Computed values

Boltzmann equation in r2SCAN predicts that NiTeO4 (P21/c) (temperature: 750) (remark: without scattering by spins) has a κ_l,avg (750 K, phonon BTE, r2SCAN) of 6.85 W/m·K, a lowest principal lattice thermal conductivity at 750 K from the phonon Boltzmann equation with r2SCAN force constants of 5.70 W/m·K and a ratio of κ_L in the most conductive direction to that in the least conductive at 750 K (Boltzmann transport, r²SCAN) of 1.57.